Calculations on a (101) thin film of Mg5PdAg4 (about 13 Å thick ({510} on the underlying cubic axes)) with hybrid DFT (HSE06) yield a calculated band gap of 0.00 eV.